The Mg_Si–O_C complex in 4H-silicon carbide (ground-state structure at each charge state q) was studied in HSE06 (remark: not checked against measurements), where its algebraically smallest eigenvalue of Pij, the elastic dipole tensor, in the +1 charge state with EF at the valence-band edge (positive if the crystal expands) equals 2.3 eV, its middle eigenvalue of the elastic dipole tensor, charge state +1, EF at the valence band maximum (positive for lattice expansion) equals 4.6 eV and its maximum principal elastic dipole, charge +1, EF − E_VBM = 0 (positive for expansion) equals 11.7 eV.